Calculated properties

Within ωB97M-V//ωB97X-D3(BJ), the gas-phase silylation Ta(CH3)3Cl2 + Si2H6 → Ta(SiH3)(CH3)3Cl + SiH3Cl is found to have a Eckart tunneling factor at the highest transition state (100 °C) of 1.1, a Eckart tunneling factor at the highest transition state (200 °C) of 1.1, a Eckart tunneling factor at the highest transition state (300 °C) of 1 and a Eckart tunneling factor at the highest transition state (400 °C) of 1.
Within harmonic transition-state theory on rev-vdW-DF2, the reaction WCl6* + SiH3* → WCl5* + SiH3Cl* on W(110) (remark: this method missed its lab check on barriers; close to its periodic image, so may depend on the cell's size; only an estimate, as no saddle converged; further bonds break past the saddle) is found to have a log10 of the forward rate constant in s⁻¹ (200 °C, per site at unit coverages) of 8.4, a log10 of the forward rate constant in s⁻¹ (300 °C, per site at unit coverages) of 9.1, a log10 of the forward rate constant in s⁻¹ (400 °C, per site at unit coverages) of 9.7 and a log10 of the backward rate constant in s⁻¹ (300 °C, per site at unit coverages) of -18.0.